Simulation summary

amorphous InGaZnO4, In atom (neighbours O at 2.09, 2.17, 2.19, 2.20 and 2.20 Å; nearest metal Zn at 2.89 Å; 2.5 Å from the defect) at an O vacancy (charge +2; the missing O was bonded to 2 In and 1 Ga; nearest metals Ga at 2.4 Å, In at 2.5 Å, In at 2.5 Å, Ga at 3.0 Å and Zn at 3.1 Å) / HSE06 on r2SCAN geometries (remark: such values missed their lab check, which had only other elements; a learned potential made the glass) / quadrupole coupling C_Q of ¹¹⁵In: 289 MHz / field-gradient asymmetry η: 0.49